First-principles data

r²SCAN run on Ti substituting for Si close to the interface of SiO2 with the polar 4H-SiC surfaces, 1.3 Å into the amorphous SiO2 from interface 2, the C face, (000-1), of 4H-SiC against SiO2, at a site bonded to 1 C + 3 O (remark: one site in one model; one charge is only metastable; the same calculation in HSE06 missed its lab check) finished: transition level above valence band of 4H-SiC (0/-1) = 3.13 eV